formula	symmetry	method	vibrational free energy (50 K) [meV/atom]	vibrational free energy (100 K) [meV/atom]	vibrational free energy (200 K) [meV/atom]	vibrational free energy (298 K) [meV/atom]	vibrational free energy (600 K) [meV/atom]	vibrational free energy (1000 K) [meV/atom]
CaV2(PO4)3	C2, No. 5	r2SCAN+U	90	89	82	68	-5	-153
Mn2Co3Ga	P-3m1, No. 164	r2SCAN	41	39	27	5	-105	-309